Calculations on chalcopyrite AgGaS2 with r²SCAN yield a density of 4.668 g/cc, an average nearest-neighbor distance of 2.354 angstrom, a unit-cell edge length a of 5.749 angstrom, a unit-cell parameter c of 10.41 angstrom and an average nearest-neighbor distance at the 4-coordinate Ga site of 2.287 angstrom. As measured, it has a density of 4.72 g/cm³ (chalcopyrite, X-ray) and a = 5.755 Å. Calculations on ordered Ga0.2In0.8P0.4As0.6 [Imm2, orthorhombic] ((001) in-plane biaxial strain of +3%) with r²SCAN (remark: without LO-TO splitting) yield a maximum zone-center phonon frequency (no LO-TO splitting) of 311 cm-1. Calculations on KBaAs [F-43m, cubic] with PBEsol yield an average volume per atom of 38 Å^3/atom. Calculations on CaGe2Ir2 [I4/mmm, tetragonal] with PBEsol yield a room-temperature resistivity of 26 μΩ cm.